monoclinic NbSeSCl2 (space group C2/m, monoclinic), carriers: electrons / DFT-HSE06 / minimum vertical separation between the two lowest conduction bands near the CBM (HSE06, up to 5 eV): 0.59 eV
orthorhombic LiCuCO3 (space group Ibca, orthorhombic) / r2SCAN, harmonic / frequency of the lowest-lying optic mode at the Brillouin-zone centre (r²SCAN, imaginary taken as negative): 54 cm⁻¹ / r2SCAN frequency of the highest-lying Γ phonon before the LO-TO correction: 1529 cm⁻¹ / r2SCAN frequency of the softest cell-doubling mode (imaginary shown as negative): -85 cm⁻¹ / most negative vibrational frequency with the r2SCAN meta-GGA (0 if all frequencies are real): -85 cm⁻¹ / maximum phonon wavenumber at the r2SCAN level: 1552 cm⁻¹
trigonal CdMn2Cl6 (space group P-31m, trigonal) / r2SCAN+U+rVV10 / calculated energy gap: 4.0 eV
monoclinic MgSiAsP (space group Cc, monoclinic) / DFT-r2SCAN / shear modulus: 35 GPa / E: 90 GPa
chalcopyrite cadmium tin arsenide / Boltzmann equation in r2SCAN+rVV10 / Wigner coherence term as a fraction of the total lattice thermal conductivity at 300 K (r2SCAN, Boltzmann transport): 1.61 % / r2SCAN BTE mode-averaged phonon linewidth normalized by frequency at 300 K: 1.26 %
Ba3NbO6 (space group P1) / r2SCAN+rVV10 (remark: without LO-TO splitting) / top zone-centre optical mode: 733 cm⁻¹
corundum-type Mg4Ta2O9 / DFT-HSE06 / calculated minimum direct band gap: 5.97 eV
orthorhombic Ta4InC2 (space group Cmcm, orthorhombic) / DFT-r2SCAN / mass per unit volume: 13.95 g cm⁻³ / formation energy with respect to competing phases: 260 meV/atom / crystal binding energy relative to isolated atoms: 7.40 eV per atom / total density of states (TDOS) at EF: 0.42 per eV per atom
trigonal Mg2ZnP2 (space group P3m1, trigonal) / Meep, on r2SCAN with the gap of HSE06 / efficiency of one zone of a flat lens at a wavelength of 633 nm: 82.8 %
tetragonal Sr2SnO4 (strontium orthostannate) (space group P42/ncm, tetragonal) / DFT-r2SCAN / energy of the next band above the CBM at the same k-point, relative to the CBM: 0.73 eV / closest approach in energy of the top valence band to the next lower band around the VBM: 0.00 eV / minimum eigenvalue of the hole effective-mass tensor: 3.22 mₑ / hole effective mass in the heaviest direction: 6.86 mₑ / energy separation between the VBM and the opposite-spin valence band edge: 0.00 eV / splitting between the top two valence bands at the VBM: 0.23 eV
rhombohedral Al2CS (space group R-3m, rhombohedral), temperature: 300 / Boltzmann equation in r2SCAN+rVV10 / average κL (r2SCAN, 300 K): 67.68 W/mK / lowest directional κL at 300 K (r2SCAN, phonon BTE): 4.53 W/mK / ratio of κL in the most conductive direction to that in the least conductive at 300 K (Boltzmann transport, r²SCAN): 21.90 / r2SCAN BTE mode-averaged phonon linewidth normalized by frequency at 300 K: 0.49 % / Wigner coherence term as a fraction of the total lattice thermal conductivity at 300 K (r2SCAN, Boltzmann transport): 0.11 %
Ta8Ru (space group R-3), (10-10) surface / r2SCAN+rVV10 / WF: 4.8 eV
Ca6TiO8 (space group Fm-3m) / DFT-HSE06 / calculated energy gap: 5.2 eV
cubic Tl3TaS4 (110) surface (space group I-43m, cubic) / DFT-r2SCAN (remark: may be polar) / surface formation energy: 0.6 J/m2
cubic Gd2Zr2O7 (gadolinium zirconate) (space group Fd-3m, cubic) / Meep, on r2SCAN with the gap of HSE06 / wire-grid polarizer extinction ratio at 193 nm: 12.6 dB / 193 nm transmittance as a wire-grid polarizer: 26 %
Ag2Ta4O11 (space group R-3c) / DFT-r2SCAN / high-frequency dielectric constant ε∞ (r2SCAN): 5.51